[DD-RSH-CAM] ordered inverse spinel zinc orthostannate in P4₁22, tetragonal, Au on the Zn site, Wyckoff position 4c, coordinated by 4 O at an average distance of 1.99 Å (remark: the carriers may be the host's own; a charge may not be stable; a further charge may be stable; this method missed its lab check): highest stable charge = 3 e
[HSE06 ΔSCF] amorphous SiO2 on rutile SnO2(101), mean line of the regular Sn atoms inside the rutile SnO2 in a stack (remark: one small model of the interface): core-level Sn 3d5/2 binding energy (from the valence band maximum of rutile SnO2, calibrated to one measured line) = 483.95 eV
[LC-ωPBE-D3(BJ)/SMD//B3LYP-D4] rupture of the Si–N linkage upon HF₂⁻ attack on Si(NH₂)₃–NHSiF₃ (a molecular model of silicon nitride) in aqueous media, explicit solvation by 3 further H2O, 1 mol dm⁻³ etchant, by an associative mechanism (remark: this method missed its lab check; the change with temperature is unreliable; probably overstates the barrier, as another protonated group would leave first; ωB97M-V's Si-N barriers are far below those from measured etch rates): log10 of the Eyring rate per bond in s⁻¹ (80 °C, 1 mol/L of etchant) = 1.7
[optB88-vdW//r2SCAN+rVV10] clean Ru(0001) surface, reaction PhCOOH → C7H5O2* + H* (by O-H scission; PhCOOH = benzoic acid), 1.01 nm² periodic slab model (remark: not checked against measurements): reaction energy (from the separated reactants to the adsorbed products) = -3.22 eV
[LC-ωPBE-D3(BJ)/SMD//B3LYP-D4 with no outer waters] aqueous conversion of [Ti(H2PO2)(OH)3(H2O)2] (distorted octahedral, singlet, ligand bound by 1 O) to [TiO(H2PO2)(OH)(H2O)2] (trigonal bipyramidal, singlet, ligand bound by 1 O), balanced by liquid water; ligand, in any protonation state: hypophosphite (remark: not checked against measurements): standard Gibbs energy change at 25 °C = 1.0 kJ/mol
[RPBE] CoSi2 in Fm-3m, V on Si's site (remark: not checked against measurements): formation energy relative to that of V's most stable site (extreme Co-rich limit, where a native defect costs no energy) = 0.57 eV, formation energy relative to that of V's most stable site (extreme Si-rich limit, where a native defect costs no energy) = 1.02 eV, formation energy relative to that of V's most stable site (chemical potentials midway between their two extremes) = 0.79 eV
[RPBE//rev-vdW-DF2] SiH(CH₃)₂* fragmentation step giving SiHCH₃* + CH₃* on an Ni(111) slab: activation barrier from the adsorbed reactant = 0.77 eV
[r2SCAN + Boltzmann transport with a constant mean free path] CaNi₂Si₂ in I4/mmm, tetragonal, at the r2SCAN equilibrium geometry (remark: this method missed its lab check; the bands' parts of the mean Hall coefficient nearly cancel, so unequal scattering could change even its sign): apparent carrier density from the size of the mean Hall coefficient at 295 K = 13.6 ×10²² cm⁻³, Hall mobility at 295 K per nm of mean free path = 0.487 cm²/(V s)